First-principles data

DFT-r2SCAN predicts that cubic Ni$_{3}$Pb (Pm$\bar{3}$m) has a frequency of the lowest Γ-point optical mode (negative values denote imaginary frequencies) of 111.6 cm^-1.